First-principles data

ZnInGaO4 (indium gallium zinc oxide) (space group R3m), Co at the Ga position (Co_Ga), 1×10²⁰ neutral defects per cm³, each with 2 unpaired electrons, host modeled as ordered
functional: HSE06 (partly with r²SCAN force constants) + T-matrix and Boltzmann transport
remark: the same calculation in r2SCAN missed its lab check; leaves out scattering by the defect's spin or reorientation; the real, disordered material conducts heat much less well
avg. phonon-defect scattering rate (ΔIFC only, f = 0.5 THz): 0.0015 ns⁻¹
avg. phonon-defect scattering rate (ΔIFC only, f = 1 THz): 0.018 ns⁻¹
avg. phonon-defect scattering rate (ΔIFC only, f = 1.5 THz): 0.082 ns⁻¹
avg. phonon-defect scattering rate (ΔIFC only, f = 2 THz): 0.25 ns⁻¹
avg. phonon-defect scattering rate (ΔIFC only, f = 3 THz): 17 ns⁻¹
avg. phonon-defect scattering rate (ΔIFC only, f = 4 THz): 6.8 ns⁻¹

amorphous HfO2 with 6.7 OH per nm², then modified (OH replaced by F: 0.8 per nm²), recoil ejection of F from the surface, single trajectory, topmost F bonded to 1 surface Hf atom and given 8.367 eV of kinetic energy along the outward normal, 1.19 nm² supercell, T = 0 K
functional: r²SCAN molecular dynamics
remark: the fragment may still share charge with the slab where its flight was stopped; a learned potential made the glass
normal translational energy En of F at time 5.97 fs: 7.34 eV
normal translational energy En of F at time 12.51 fs: 5.91 eV
normal translational energy En of F at time 18.52 fs: 4.94 eV
normal translational energy En of F at time 26.44 fs: 4.04 eV
normal translational energy En of F at time 35.11 fs: 3.40 eV
normal translational energy En of F at time 42.61 fs: 3.02 eV

SrCu2Sb2 (space group P4/nmm), structure optimized with r2SCAN
functional: HSE06 + Boltzmann transport with a constant mean free path
remark: not checked against measurements
three-axis-averaged transverse orbital Δρ/ρ(0) at Bℓ = 100 T nm (ℓ the mean free path): 3.6 %
three-axis-averaged transverse orbital Δρ/ρ(0) at Bℓ = 1000 T nm (ℓ the mean free path): 120 %
orbital magnetoresistance with field parallel to current (average of three axes, B times mean free path = 100 T nm): 0.56 %
orbital magnetoresistance with field parallel to current (average of three axes, B times mean free path = 1000 T nm): 8.9 %

atomic F adsorbed on Mo(110) precovered with 3.6 F per nm², 1.12 nm² cell
functional: r²SCAN+rVV10//rev-vdW-DF2
remark: the same calculation in rev-vdW-DF2 missed its lab check on clean surfaces
energy of adsorption (negative = exothermic): -5.18 eV
E_ads − E_ads(clean surface), positive if weaker: -0.04 eV

reaction [Ru(H2O)6]³⁺ + C3H3N2⁻ ⇌ [Ru(C3H4N2)(OH)(H2O)4]²⁺ + H2O in aqueous solution, ligand, in any protonation state: imidazole
functional: ωB97M-V/C-PCM//B3LYP-D4 with no outer waters
remark: the same calculation in ωB97M-V/SMD missed its lab check
log K for binding at 25 °C: 46.1

a Si dangling bond (backed by three O) near the interface of SiO2 on the polar faces of 4H-SiC, 4.6 Å into the amorphous SiO2 from interface 1, the Si face, (0001), of 4H-SiC against SiO2, total charge 0, reaction: Si-H + HCl → Si-Cl + H2
functional: HSE06
remark: one path at one site in one model; an end point may not be fully relaxed; not checked against measurements
E(initial) w.r.t. isolated passivated site (q = 0) + gas-phase HCl: 0.42 eV
relative energy of the transition structure (zero: neutral passivated defect alone + gaseous HCl): 2.05 eV
reaction energy ΔEr with non-interacting reactants and non-interacting products: -0.38 eV

hydroxylated monoclinic ZrO2(-111), with 4.5 bridging OH per nm², reaction Hf(OtBu)4 → Hf(OtBu)3* + OtBu* (Hf(OtBu)4 = tetrakis(tert-butoxo)hafnium), 1.33 nm² cell, gas at 10 Pa
functional: transition-state theory on rev-vdW-DF2//r²SCAN+rVV10
remark: this method missed its lab check on sticking probabilities; a lower path may exist; crowded by its periodic images; includes a rearrangement of the surface; the product can fall back, so it assumes a further step that takes 1 s; the saddle may be that of another motion; with estimated vibrations
common logarithm of the net per-site reaction rate in s⁻¹ at 150 °C, competition from other reactions ignored: -6.2
common logarithm of the net per-site reaction rate in s⁻¹ at 250 °C, competition from other reactions ignored: -7.3
common logarithm of the net per-site reaction rate in s⁻¹ at 350 °C, competition from other reactions ignored: -9.4
common logarithm of the net per-site reaction rate in s⁻¹ at 450 °C, competition from other reactions ignored: -10.9

dissociative ionization of gaseous (CF3CO)2O by electron impact to give CF3CO2 + CF3CO⁺ + 2 e⁻, parent molecule: trifluoroacetic anhydride
functional: B2GP-PLYP-D3(BJ)//ωB97X-D3(BJ)
remark: this method's mean absolute error is over its lab check's limit
minimum energy thermochemically required for the reaction at 0 K: 12.36 eV

organosilicate glass (SiCOH) with CH3/Si = 1/3 (Si30C10O55H30 model), reaction Si-O + HCl → Si-Cl + H-O of one molecule with one Si-O bond, minimum encountered when sampling such bonds
functional: r²SCAN+rVV10
remark: this method missed its lab check on reaction energies; the glass is a bond-switching model
E(product) − E(empty glass) − E(free molecule): -0.39 eV

shorted metal-ferroelectric-metal structure of Pca2_1 HfO2(001) with V(110) as top and bottom electrodes, body-centred cubic V strained onto a film of 8 cation planes, atomically abrupt contacts, single-domain state, zero of polarisation at cubic fluorite
functional: RPBE on r²SCAN+rVV10 geometries
remark: the same calculation in HSE06 missed its lab check
electron barrier height for polarization directed away from the interface: 1.24 eV
Schottky barrier for electrons ΦBn (P toward the contact): 0.93 eV
φBp at the interface where P points from the electrode into the film: 3.30 eV
hole injection barrier at the electrode to which the polarization points: 3.61 eV

adatom-reconstructed clean Si(111)-2×2, reaction Si2H6(g) → Si2H5* + H* (dissociative adsorption; Si2H5 goes to the Si rest atom and H to the Si adatom) at an adatom and the nearest rest atom (bare Si and bare Si), slab model with a 1.54 nm² lateral cell
functional: transition-state theory on HSE06-D3(BJ)//r²SCAN+rVV10
remark: r2SCAN+rVV10 missed its lab check on barriers; a lower path may exist
lg(k/s⁻¹), adsorbed state → TS, at 800 °C: 9.2
lg(k/s⁻¹), adsorbed state → TS, at 1000 °C: 9.7

amorphous 3:1:1 indium-gallium-zinc oxide, In atom (bonded to 6 O; 3.61 Å from the defect) at interstitial H (charge -1; as a hydroxyl; nearest metals In at 2.5 Å, Zn at 2.7 Å, In at 2.7 Å, In at 2.8 Å and Zn at 3.1 Å)
functional: HSE06 on r²SCAN geometries
remark: such values missed their lab check, which had only other elements; a learned potential made the glass; it may ionize in a larger cell; metals trap two of the electrons, and in HSE06 such forms are almost never as stable as charge +1
¹¹⁵In quadrupolar coupling constant C_Q: -141 MHz